Calculated properties

r2SCAN+SOC predicts that LaCu$_{2}$P$_{2}$ (P4/nmm, #129) (remark: doubtful: it includes the strain energy of another functional's geometry) has a formation energy from the elements of -0.8 eV per atom.
WC predicts that a Sc atom occupying a Ni lattice site in Ni$_{2}$In$_{3}$ (P$\bar{3}$m1, #164) (dopant: Sc, 5.56%) has a density of electronic states g(E) within roughly 0.4 eV on either side of the Fermi level of 0.370 states/eV per atom.